Simulation summary

magnesiotaaffeite-2N'2S (Mg3BeAl8O16)
functional: r²SCAN
largest n3r: 0.59 pm/V